Calculated properties

Calculations on gaseous SiH2(nBu) (name: butyldihydridosilicon) with G0W0@ωB97X-D3(BJ)//ωB97X-D3(BJ) (remark: not checked against measurements) yield an ionization energy of occupied level 1, counted from the highest, degenerate levels grouped of 8.1 eV, an ionization energy of occupied level 2, counted from the highest, degenerate levels grouped of 11.1 eV, an ionization energy of occupied level 3, counted from the highest, degenerate levels grouped of 11.8 eV, an ionization energy of occupied level 4, counted from the highest, degenerate levels grouped of 12.0 eV, an ionization energy of occupied level 5, counted from the highest, degenerate levels grouped of 12.4 eV and an ionization energy of occupied level 6, counted from the highest, degenerate levels grouped of 12.5 eV.
With G0W0@ωB97X-D3(BJ)//ωB97X-D3(BJ), we obtain for gaseous GaF3(thf) (name: trifluoro(tetrahydrofuran)gallium) an ionization energy of occupied level 1, counted from the highest, degenerate levels grouped of 12.1 eV.
With G0W0@ωB97X-D3(BJ)//ωB97X-D3(BJ), we obtain for gaseous OsO3F (name: fluorotrioxoosmium) (remark: not checked against measurements) an ionization energy of occupied level 1, counted from the highest, degenerate levels grouped of 10.0 eV, an ionization energy of occupied level 2, counted from the highest, degenerate levels grouped of 12.5 eV, an ionization energy of occupied level 3, counted from the highest, degenerate levels grouped of 12.9 eV, an ionization energy of occupied level 4, counted from the highest, degenerate levels grouped of 13.4 eV, an ionization energy of occupied level 5, counted from the highest, degenerate levels grouped of 13.7 eV and an ionization energy of occupied level 6, counted from the highest, degenerate levels grouped of 14.2 eV.
With G0W0@ωB97X-D3(BJ)//ωB97X-D3(BJ), we obtain for gaseous RuI(CO) (name: carbonyliodoruthenium) (remark: not checked against measurements; a ground state's spin is unsure) an ionization energy of occupied level 1, counted from the highest, degenerate levels grouped of 8.6 eV, an ionization energy of occupied level 2, counted from the highest, degenerate levels grouped of 8.8 eV, an ionization energy of occupied level 3, counted from the highest, degenerate levels grouped of 9.6 eV, an ionization energy of occupied level 4, counted from the highest, degenerate levels grouped of 10.0 eV, an ionization energy of occupied level 5, counted from the highest, degenerate levels grouped of 10.5 eV and an ionization energy of occupied level 6, counted from the highest, degenerate levels grouped of 10.8 eV.
Calculations on gaseous MnBr2 (name: manganese dibromide) with G0W0@ωB97X-D3(BJ)//ωB97X-D3(BJ) (remark: not checked against measurements) yield an ionization energy of occupied level 1, counted from the highest, degenerate levels grouped of 10.5 eV, an ionization energy of occupied level 2, counted from the highest, degenerate levels grouped of 10.9 eV, an ionization energy of occupied level 3, counted from the highest, degenerate levels grouped of 11.0 eV, an ionization energy of occupied level 4, counted from the highest, degenerate levels grouped of 11.1 eV, an ionization energy of occupied level 5, counted from the highest, degenerate levels grouped of 11.6 eV and an ionization energy of occupied level 6, counted from the highest, degenerate levels grouped of 11.8 eV.